First-principles data

- yttrium indium nitride Y7In3N2 [Cmmm, #65]: r²SCAN+rVV10 density 6.00 g/cm³, energy relative to competing phases 39 meV per atom, cohesive energy of the solid 5.07 eV per atom, total density of states (TDOS) at E_F 0.39 per eV per atom
- Ag2GeS3 [Cmc2_1, #36]: r2SCAN density 4.75 g/cm³, energy relative to competing phases 5 meV per atom, cohesive energy of the solid 3.36 eV per atom [measured: density 4.82 g/cm³ (orthorhombic, experimental)]
- Pr3BiO4Br4 [Pmm2, #25]: r2SCAN density 6.37 g/cm³, energy relative to competing phases -8 meV per atom
- YRuSi [Pnma]: r2SCAN density 6.76 g/cm³, energy relative to competing phases 20 meV per atom, cohesive energy of the solid 5.89 eV per atom, total density of states (TDOS) at E_F 0.76 per eV per atom
- ZnP2 (zinc diphosphide) [C2/c, #15]: r²SCAN+rVV10 density 3.75 g/cm³, energy relative to competing phases 18 meV per atom, cohesive energy of the solid 3.22 eV per atom [measured: ZnP2 (phase not stated): density 3.51 g/cm³]
- intermetallic Zr4Co2Cd2In3 [P2/m, #10]: r2SCAN density 7.88 g/cm³, energy relative to competing phases 38 meV per atom, cohesive energy of the solid 4.09 eV per atom, total density of states (TDOS) at E_F 0.58 per eV per atom
- VRuP2 [Pmc21]: r2SCAN density 6.60 g/cm³, energy relative to competing phases 55 meV per atom, cohesive energy of the solid 5.17 eV per atom, total density of states (TDOS) at E_F 0.44 per eV per atom
- YCoPO [P4/nmm]: r2SCAN density 5.60 g/cm³, energy relative to competing phases 3 meV per atom, cohesive energy of the solid 5.89 eV per atom, total density of states (TDOS) at E_F 0.21 per eV per atom
- mercury cadmium telluride HgCd2Te3 [Cc, #9]: r²SCAN+rVV10 density 6.46 g/cm³, energy relative to competing phases 4 meV per atom, cohesive energy of the solid 2.21 eV per atom
- Li3BS3 [Pnma]: r²SCAN+rVV10 density 1.71 g/cm³, energy relative to competing phases 8 meV per atom, cohesive energy of the solid 4.08 eV per atom
- wurtzite-derived Zn3MoN4: r2SCAN density 5.96 g/cm³, energy relative to competing phases -128 meV per atom, cohesive energy of the solid 3.99 eV per atom
- Y2V3O9 [P21]: r²SCAN+U density 4.94 g/cm³, energy relative to competing phases 108 meV per atom
- zinc titanium niobium oxide ZnTiNb2O8 [P2, #3]: r2SCAN density 5.35 g/cm³, energy relative to competing phases 23 meV per atom, cohesive energy of the solid 6.28 eV per atom
- hafnium silver nitride Hf2AgN [Cmcm, #63]: r2SCAN density 12.74 g/cm³, energy relative to competing phases 24 meV per atom, cohesive energy of the solid 6.15 eV per atom, total density of states (TDOS) at E_F 0.30 per eV per atom
- erbium tantalum nitride ErTa2N4 [Pnma, #62]: r2SCAN density 12.02 g/cm³, energy relative to competing phases 79 meV per atom, total density of states (TDOS) at E_F 0.27 per eV per atom
- La8P4S3 [C2/m]: r²SCAN+rVV10 density 5.25 g/cm³, energy relative to competing phases 34 meV per atom, cohesive energy of the solid 5.79 eV per atom, total density of states (TDOS) at E_F 0.51 per eV per atom
- intermetallic Ni3Ir2 [I4/mmm, #139]: r2SCAN density 15.36 g/cm³, energy relative to competing phases 84 meV per atom, cohesive energy of the solid 5.57 eV per atom, total density of states (TDOS) at E_F 1.22 per eV per atom
- intermetallic Tb2NiIr [P2_1/m, #11]: r2SCAN density 11.39 g/cm³, energy relative to competing phases 14 meV per atom, total density of states (TDOS) at E_F 0.50 per eV per atom
- Mn (manganese) [Im-3m, #229], nonmagnetic calculation: r2SCAN density 8.69 g/cm³, cohesive energy of the solid 2.65 eV per atom, total density of states (TDOS) at E_F 1.832 per eV per atom [measured: Mn (I-43m): cohesive energy 284 kJ/mol (heat of atomization); Mn (α, A12, I-43m): density 7.43 g/cm³ (293 K)]
- sodium mercury tin telluride Na2HgSnTe4 [I-4, #82]: r²SCAN+rVV10 density 4.88 g/cm³, energy relative to competing phases 44 meV per atom, cohesive energy of the solid 2.57 eV per atom
- Sc2SBr2 [R-3m]: optB86b-vdW density 4.15 g/cm³, energy relative to competing phases -43 meV per atom, total density of states (TDOS) at E_F 0.40 per eV per atom
- Sr16BiSc7W8O48 [P-1, #2]: r²SCAN+U density 6.56 g/cm³, energy relative to competing phases 32 meV per atom
- intermetallic Cu2PtGa [P4/mmm, #123]: r2SCAN density 12.38 g/cm³, energy relative to competing phases 19 meV per atom, cohesive energy of the solid 4.41 eV per atom, total density of states (TDOS) at E_F 0.42 per eV per atom
- La2Pt2In [P4/mbm]: r2SCAN density 10.49 g/cm³, energy relative to competing phases 10 meV per atom, cohesive energy of the solid 5.49 eV per atom, total density of states (TDOS) at E_F 0.64 per eV per atom
- NaNdW2O8 [I-4]: r2SCAN density 6.85 g/cm³, energy relative to competing phases -30 meV per atom
- intermetallic GdPt4In [F-43m, #216]: r2SCAN density 15.89 g/cm³, energy relative to competing phases 9 meV per atom, cohesive energy of the solid 5.72 eV per atom, total density of states (TDOS) at E_F 0.55 per eV per atom
- intermetallic Cs5AuBi2 [R-3m, #166]: r2SCAN density 5.54 g/cm³, energy relative to competing phases -22 meV per atom, cohesive energy of the solid 1.97 eV per atom
- Rb2Ba6Sb5HO [I4/mcm, #140]: r²SCAN+rVV10 density 4.93 g/cm³, energy relative to competing phases 16 meV per atom, cohesive energy of the solid 3.58 eV per atom
- molybdenum rhodium silicide Mo11RhSi24 [P1, #1]: r²SCANh density 6.40 g/cm³, energy relative to competing phases 93 meV per atom
- Hf24Ta24N24Cl [Fmm2, #42], nonmagnetic calculation: r2SCAN density 14.55 g/cm³, cohesive energy of the solid 7.46 eV per atom, total density of states (TDOS) at E_F 0.45 per eV per atom
- Sb3Te2 [R-3m, #166]: r2SCAN density 6.43 g/cm³, energy relative to competing phases 43 meV per atom, cohesive energy of the solid 2.48 eV per atom, total density of states (TDOS) at E_F 0.50 per eV per atom
- intermetallic YGa2 [P6/mmm, #191]: r²SCAN+rVV10 density 6.14 g/cm³, energy relative to competing phases -63 meV per atom, cohesive energy of the solid 4.26 eV per atom, total density of states (TDOS) at E_F 0.36 per eV per atom